DFT results

| Crystal | Symmetry | Case | Method | Remark | Result |
|---|---|---|---|---|---|
| zinc-blende GaP | F-43m | Ir on Ga's site, net spin 3 μB at charge -1 and 2 μB at charge -2 | HISS | the spin is unsure; such values missed their lab check | E_rel (q = -1, from the q = -2 geometry) 0.22 eV; Huang–Rhys factor in charge state -1, starting from the geometry of charge state -2 13; effective phonon energy ħΩ in charge state -1, along the -1/-2 configuration coordinate 15 meV; E_rel (q = -2, from the q = -1 geometry) 0.21 eV; Huang–Rhys factor in charge state -2, starting from the geometry of charge state -1 13; effective phonon energy ħΩ in charge state -2, along the -1/-2 configuration coordinate 15 meV |
| GaAs(110) fully covered by OH on the top Ga sites and H on the top As sites, one per site | - | reaction O-H* + Ti(NMe2)4 → O-Ti(NMe2)3* + HNMe2 (first ligand exchange), cell cross-section 1.35 nm² parallel to the surface | rev-vdW-DF2//r2SCAN+rVV10 | not checked against measurements | energy of adsorption before reaction, with negative values for bound states -0.87 eV; reaction energy ΔE, separated reactants → separated products -1.15 eV; reaction energy at the most stable site found, from separated reactants to separated products -1.65 eV; reaction energy from separated reactants to adsorbed products, before desorption -1.31 eV; E_des (product) 0.16 eV |